crystal; system; method; remark; shortest nonbonded distance from adsorbate Cl to surface H [Å]; largest change in Mo-Cl bond length on adsorption [Å]
MoCl5 on CH3-terminated Si(111), all top-layer Si dangling bonds capped by CH3; 0.87 intact molecules per nm²; r2SCAN+rVV10; the gap nearly closes, so it's sensitive to the cell and method; 2.80; 0.113